Crystal & Symmetry & System & Functional & Remark & Conduction-band effective mass [m_0] & expt. \\
\hline
Bi1 S4 Sb1 Sn1 & - & 2D sheet & GLLB-SC & - & 0.20 & - \\
In1 N4 Sc3 & Pm$\bar{3}$m, #221 & -1.6% biaxial strain in the (001) plane & WC & doubtful: the gap is so narrow that the bands may be inverted & 0.28 & - \\
Nb1 O6 Pb2 Sc1 & Pmm2, #25 & -2% biaxial strain in the (010) plane & PBEsol & doubtful & 0.78 & - \\
WMoTe4 & P-3m1 & +0.8% biaxial strain in the (0001) plane & PBEsol & - & 0.51 & - \\
Li4 O8 Se1 Te1 & Amm2, #38 & -1.5% biaxial strain in the (001) plane & SCAN & - & 0.71 & - \\
Ag3 P1 S3 & R3c, #161 & - & r²SCAN & - & 0.47 & - \\
In1 K1 P2 S7 & C2, #5 & -3% biaxial strain in the (010) plane & r²SCAN & doubtful & 1.58 & - \\
GeSiO4 & P21/c & +2% uniaxial strain along [001], other dimensions held & PBE & - & 0.32 & - \\
Al2 Hf1 O6 Sr1 & P4/mmm, #123 & at 6 GPa & r²SCAN & - & 0.60 & - \\
Te1 Zn1 & P6$_{2}$22, #180 & - & AM05 & - & 0.06 & Te1 Zn1 (F-43m): electron mass = 0.12 m_e (weighted average over directions) \\
Ba2 In1 Nb1 O6 & P4/mmm, #123 & +3% biaxial strain in the (001) plane & PBEsol & doubtful: the gap is so narrow that the bands may be inverted & 0.47 & - \\
Hf1 O6 Sr2 Ti1 & P4/mbm, #127 & - & PBEsol & doubtful & 0.62 & - \\
In2GaAlO6 & Cm & - & LDA & - & 0.19 & - \\
K1 Mg1 Sb1 & P4/nmm, #129 & -3% biaxial strain in the (001) plane & PBEsol & doubtful: the result may have an error that comes from the set-up or the analysis & 0.23 & - \\
RbBiO2 & R-3m & - & r²SCAN+SOC & - & 0.35 & - \\
Al3 As2 Ga1 Sb2 & Cmm2, #35 & +3.6% biaxial strain in the (001) plane & PBE & doubtful: the gap is so narrow that the bands may be inverted & 0.12 & - \\
matlockite-type YOCl & - & - & rev-vdW-DF2 & - & 0.54 & - \\
In1 N4 Sc1 Y2 & Cccm, #66 & - & LDA & - & 0.28 & - \\
B3 Ga4 P7 & Cm, #8 & - & GLLB-SC & - & 0.34 & - \\
Br1 Cs1 & Fm$\bar{3}$m, #225 & on the lattice of CsCl & PBEsol & - & 0.34 & - \\
YSc2N3 & Immm & - & r²SCAN & doubtful & 0.22 & - \\
GeSi2O6 & C2 & - & PBEsol & - & 0.54 & - \\
Ruddlesden–Popper Sr$_{3}$Ti$_{2}$O$_{7}$ & I4/mmm, #139 & - & r²SCAN+SOC & - & 0.64 & - \\
K2TaNbO6 & P4/mmm & - & rSCAN & doubtful & 0.43 & - \\
Li2 Nb1 O6 Ta1 & R$\bar{3}$, #148 & at 9 GPa & PBEsol & - & 0.62 & - \\
Lu1 O3 Sc1 & P3m1, #156 & - & PBEsol & - & 0.97 & - \\
Ga3 In1 P4 & Cm, #8 & +3.6% biaxial strain in the (100) plane & GLLB-SC & - & 0.15 & - \\
cubic perovskite SrSnO$_{3}$ & - & +2% uniaxial strain along [111] & PBE & - & 0.17 & - \\
Ag1 Bi1 K2 & Cmcm, #63 & - & PBE & - & 0.16 & - \\
Cd1 Mo1 O6 Se1 & - & 2D sheet, -1.5% biaxial strain in its plane & r²SCAN & - & 1.74 & - \\
Ge2 N2 O1 & Cc, #9 & -0.5% uniaxial strain along [010] & PBEsol & - & 0.31 & - \\
H1 I1 Na2 O1 & Pnma, #62 & - & PBE+D4 & - & 0.39 & - \\